We ran DFT-r2SCAN on V_Ga decorated with H near the a-SiO2/a-InGaZnO4 interface (a-InGaZnO4 side of interface 1, d = 2.6 Å) (remark: one site in one model; the defect moves or rebonds away from this site; includes a wider rearrangement of the stack; not checked against measurements) and found that its energy gain on capture of a free H atom (positive if bound) without change of the charge state +2 is 5.26 eV and its energy released on binding a free H atom, with the Fermi level at the valence-band maximum of amorphous InGaZnO4 is 5.26 eV. We ran DFT-r2SCAN on an O vacancy with added H near the interface of amorphous Al2O3 on amorphous InGa3Zn2O8 (0.3 Å into the amorphous InGa3Zn2O8 from interface 1) (remark: one site in one model; not checked against measurements) and found that its energy gain on capture of a free H atom (positive if bound) without change of the charge state +1 is 3.06 eV. We ran DFT-r2SCAN on a Si dangling bond (backed by three C) with added H near the interface of SiO2 on the polar faces of 4H-SiC (model 3) (0.7 Å into the 4H-SiC from interface 1, the Si face, (0001), of 4H-SiC against SiO2) (remark: one site in one model; a lower structure may be missing; the same calculation in HSE06 missed its lab check) and found that its energy gain on capture of a free H atom (positive if bound) without change of the charge state 0 is 3.90 eV, its energy gained on binding a free H atom with the Fermi level at the top of the 4H-SiC valence band is 2.83 eV, its H binding energy relative to the gas-phase atom (positive when bound, E_F midway between the VBM and CBM of 4H-SiC) is 3.90 eV and its H binding energy relative to the gas-phase atom (positive when bound, electron chemical potential at the 4H-SiC CBM) is 3.74 eV. We ran DFT-HSE06 on substitutional tungsten (W_Ga) with additional hydrogen near the a-Al2O3/a-InGaZnO4 heterointerface (a-InGaZnO4 side of interface 1, d = 6.7 Å) (remark: one site in one model; includes a wider rearrangement of the stack; not checked against measurements) and found that its energy released on binding a free H atom, with the Fermi level at the valence-band maximum of amorphous InGaZnO4 is 5.28 eV, its binding energy of H relative to a free H atom (positive if bound), Fermi level at midgap of amorphous InGaZnO4 is 3.97 eV and its energy released on binding a free H atom, with the Fermi level at the conduction-band minimum of amorphous InGaZnO4 is 2.66 eV. We ran HISS on O-deficient site (V_O) with added H close to the a-Al2O3/a-InGaZn4O7 interface (a-Al2O3 side of interface 1, d = 0.7 Å) (remark: one site in one model; includes a wider rearrangement of the stack; not checked against measurements) and found that its energy gain on capture of a free H atom (positive if bound) without change of the charge state +1 is 3.81 eV. We ran HISS on a Si dangling bond (backed by two O and one Si) with added H near the interface of SiO2 on Si(110) (a-SiO2 side of interface 1, d = 1.4 Å) (remark: one site in one model; a lower structure may be missing; the same calculation in HSE06 missed its lab check) and found that its energy gain on capture of a free H atom (positive if bound) without change of the charge state 0 is 3.89 eV, its E_b vs. free H atom (E_F = E_V of Si, positive if bound) is 3.12 eV, its dissociation energy to release a free H atom with the Fermi level at midgap of Si (positive if bound) is 3.82 eV and its binding energy relative to an isolated H atom with the Fermi level at the Si conduction band minimum (positive = bound) is 3.89 eV. When In-deficient site (V_In) with added H close to the a-Al2O3/a-In3GaZn2O8 interface (a-In3GaZn2O8 side of interface 1, d = 2.3 Å) is calculated with DFT-HSE06 (remark: one site in one model; the defect moves or rebonds away from this site; the passivant doesn't stay bonded at the defect; not checked against measurements), the energy gain on capture of a free H atom (positive if bound) without change of the charge state +1 is 4.72 eV and the binding energy of H relative to a free H atom (positive if bound), Fermi level at midgap of amorphous In3GaZn2O8 is 4.72 eV. When O-deficient site (V_O) with added H close to the a-HfO2/a-In2O3 interface (a-In2O3 side of interface 1, d = 6.5 Å) is calculated with DFT-HSE06 (remark: one site in one model; a lower structure may be missing; the passivant doesn't stay bonded at the defect; a nearby site is lower; a lower state of another sort isn't counted; its depth differs with its charge; not checked against measurements), the energy released on binding a free H atom, with the Fermi level at the valence-band maximum of amorphous In2O3 is 5.84 eV, the binding energy of H relative to a free H atom (positive if bound), Fermi level at midgap of amorphous In2O3 is 4.82 eV and the energy released on binding a free H atom, with the Fermi level at the conduction-band minimum of amorphous In2O3 is 3.80 eV.